Calculated properties

## ZnAl(110) [P4/mmm, tetragonal], 11.9 Å thick film
r2SCAN results
surface energy: 1.03 J m⁻²

## LaIr2GaGe [P4/nmm], (100) surface, 8.4 Å film
PET-OMat-S (machine-learned potential) results
surface energy: 1.25 J m⁻²

## Ca2HfIr3(10-10) [P6_3/mmc, hexagonal], 9.8 Å thick film
HSE06 results
remark: doubtful: it includes the strain energy of another functional's geometry
surface energy: 1.40 J m⁻²

## Zr4ZnInC2(11-20) [P-6m2, hexagonal], 6.6 Å thick film
PBEsol results
surface energy: 1.94 J m⁻²

## Fe2Si [P-3m1], (11-20) surface, 7.8 Å film
r2SCAN results
remark: doubtful: it includes the strain energy of another functional's geometry
surface energy: 2.02 J m⁻²

## sodium diselenide (NaSe) [P6_3/mmc, hexagonal], (11-20) surface plane, 4.7 Å thick film
HSE06 results
surface energy: 0.30 J m⁻²

## MgCdZnS3(10-10) [P6_3mc, hexagonal], 3.4 Å thick film
r2SCAN results
surface energy: 0.59 J m⁻²

## SrAs(100) [Immm, orthorhombic], 11.4 Å thick film
PET-OMAD-S (machine-learned potential) results
surface energy: 0.62 J m⁻²

## MoRh2Al [P4/mmm], (110) surface, 7.9 Å film
PBEsol results
surface energy: 2.71 J m⁻²

## GaAlBAs3(100) [Imm2, orthorhombic], 9.4 Å thick film
PBEsol results
surface energy: 0.75 J m⁻²

## Ni2Cu [I41/amd], (001) surface, 15.7 Å film
r2SCAN results
surface energy: 2.13 J m⁻²

## HfTiMoNi(110) [P4mm, tetragonal], 4.5 Å thick film
r2SCAN results
surface energy: 2.12 J m⁻²

## LaRh4Sn6 [I-42m], (001) surface, 4.8 Å film
r2SCAN results
surface energy: 1.07 J m⁻²

## Zr2AsN(110) [P4/mmm, tetragonal], 7.6 Å thick film
PET-OMat-S (machine-learned potential) results
surface energy: -0.07 J m⁻²

## AuSnSb(001) [P2_13, cubic], 10.0 Å thick film
PET-OMat-S (machine-learned potential) results
surface energy: 0.36 J m⁻²

## Y2NiSi2(010) [C2/m, monoclinic], 8.3 Å thick film
r2SCAN results
surface energy: 1.73 J m⁻²

## TaPd(101) [P4/mmm, tetragonal], 11.5 Å thick film
mBEEF results
remark: doubtful: it includes the strain energy of another functional's geometry
surface energy: 2.17 J m⁻²

## FrAgF5(100) [C2/m, monoclinic], 4.4 Å thick film
PET-MAD-S 1.6 (machine-learned potential) results
surface energy: 0.21 J m⁻²

## Mg5Sb(100) [Cmmm, orthorhombic], 4.4 Å thick film
r2SCAN results
surface energy: 0.68 J m⁻²

## HfAuAl(10-10) [P-62m, hexagonal], 11.7 Å thick film
MACE-MPA-0 (machine-learned potential) results
surface energy: 1.72 J m⁻²

## HfTi2SiO8(100) [Imm2, orthorhombic], 9.6 Å thick film
LDA results
remark: doubtful: it includes the strain energy of another functional's geometry
surface energy: 1.12 J m⁻²

## Si3CGe2(11-20) [P3m1, trigonal], 7.3 Å thick film
LDA results
remark: doubtful: it includes the strain energy of another functional's geometry
surface energy: 0.81 J m⁻²

## TiPd4 [I4/m], (110) surface, 4.4 Å film
vdW-DF-cx results
remark: doubtful: it includes the strain energy of another functional's geometry
surface energy: 2.30 J m⁻²

## YIrGa(001) [Pnma, orthorhombic], 11.5 Å thick film
LDA results
remark: doubtful: it includes the strain energy of another functional's geometry
surface energy: 1.90 J m⁻²